DFT results

At the PBEsol level, Cd2Sn2SeTe3 in R3m shows an E$_f$ of -0.33 eV atom⁻¹.
According to r2SCAN, YTiIr$_2$Al in I$\bar{4}$m2 has an E$_f$ of -0.98 eV atom⁻¹.
According to rev-vdW-DF2, Sr$_2$Al$_3$GaS$_4$Se$_4$ in Pm (remark: doubtful: it includes the strain energy of another functional's geometry) has an E$_f$ of -1.37 eV atom⁻¹.
According to MS1, TiPtSi in F-43m has an E$_f$ of -0.98 eV atom⁻¹.
According to HSE06, Mo$_4$Ir$_3$Rh in I4/mmm has an E$_f$ of -0.31 eV atom⁻¹.
According to WC, MgHgZn$_2$Te$_4$ in P3m1 (remark: doubtful: it includes the strain energy of another functional's geometry) has an E$_f$ of -0.43 eV atom⁻¹.
At the BEEF-vdW level, Al4O4I3Br in Cm shows an E$_f$ of -1.93 eV atom⁻¹.
At the r2SCAN+D3(BJ)-ATM level, LaAlGa$_2$O$_6$ in R$\bar{3}$ shows an E$_f$ of -2.79 eV atom⁻¹.